First-principles data

crystal & system & theory & remark & newly formed O–H bond distance in the product state [Å] \\
\hline
a-SiO2 surface with OH coverage of 4.1 nm⁻² & etch step (*O)SiF3 + HF(g) + MeOH(g) → *OH + CH3OH(g) + SiF4(g) (HF breaking the last Si-O back bond, with MeOH as the proton's relay; once the site has reacted with 2 HF), initial d(Si-F) = 1.56, 1.57, 1.57 Å and d(Si-O) = 1.60 Å at the reacting Si, 1.60 Å bond broken, cell area 1.45 nm² & r2SCAN+rVV10 & one patch of a glass that a learned potential made; one site of one small amorphous model; the surface is metastable, as it has a lower form & 0.96 \\